Simulation summary

Formula  Symmetry  System  Method  Remark  E_f [eV]
alpha-niobium dioxide  #88  neutral vacant O site (Va(O)) (site 3 of 4), 48-atom supercell, O-rich conditions  DFT (r2SCAN)  -  6.23
copper(I) tetraiodomercurate(II) (Cu2HgI4)  #111  neutral H interstitial (H(i)), 28-site supercell, all Δμ = 0 relative to the elemental phases  GAM  doubtful: it includes the strain energy of another functional's geometry  1.50
Ba2Zn4Ga3Si  #115  neutral vacant Ga site (Va(Ga)) (4-fold site), 30-site supercell, all Δμ = 0 relative to the elemental phases  hybrid DFT (HSE06)  doubtful: it includes the strain energy of another functional's geometry  0.35
barium stannate (BaSnO3)  #123  neutral vacant O site (Va(O)) (site 1 of 2), referenced to the elemental phases, 30 atoms per supercell, biaxial ε_∥ = -3% in (001)  AM05  -  3.19